First-principles data

1. nickel metaborate (NiB2O4) (C2/c), up-down-up-down spin configuration: HSE06 largest spin moment on one atom 1.740 μB, energy relative to the parallel start -0.560 meV per Ni atom
2. rock-salt indium arsenide: TM density of states within about 0.2 eV of the Fermi level 0.550 states/eV per atom, mean Fermi velocity 8.041 10⁵ m/s
3. MoVS2Se2 (P-6m2): SCAN density of states within about 0.2 eV of the Fermi level 0.286 states/eV per atom, spin polarisation near the Fermi level -36.85 %, largest spin moment on one atom 1.033 μB
4. UPdAs2 (uranium palladium arsenide) (P4/nmm): HSE06 magnetic moment 0.43 μB/atom
5. Cu-In compound Cu7In (Fm-3m): PET-OMat-S (machine-learned potential) longitudinal speed of sound in a polycrystal 4.445 km/s, transverse speed of sound in a polycrystal 2.130 km/s, elastic Debye temperature 302.5 K
6. Zr-Au-Al-Ga compound Zr4Au4AlGa3 (P-43m), uniaxially strained by +1% along [001]: LDA+SOC calculated smallest direct gap 0.424 eV
7. Ti4MoN5 (titanium molybdenum nitride) (I4/mmm): r2SCAN density 6.151 g/cm³, mean distance to the nearest neighbour 2.115 Å, lattice constant a 3.009 Å, lattice constant c 21.32 Å, mean distance from the Mo site to its 6 nearest neighbours 2.145 Å
8. LiSbO2 (P21/m): TM (remark: doubtful: it includes the strain energy of another functional's geometry) formation energy -1.69 eV/atom
9. Y-Mn-Al compound YMn2Al2 (I4/mmm): PBEsol (remark: not the ground state) density 4.859 g/cm³, mean distance to the nearest neighbour 2.588 Å, lattice constant a 3.923 Å, lattice constant c 11.23 Å, mean distance from the Al site to its 5 nearest neighbours 2.498 Å
10. BeHg3TeS3 (Amm2): SCAN volume 24.6 Å³/atom
11. Sc2AuGe3 (P3m1): PET-MAD-S 1.6 (machine-learned potential) lowest optical phonon at the zone centre (negative if imaginary) 70.90 cm⁻¹
12. Zn2CdS3 (zinc cadmium sulfide) (Cmc21): HSE06 (remark: without LO-TO splitting) highest zone-center phonon 324 cm-1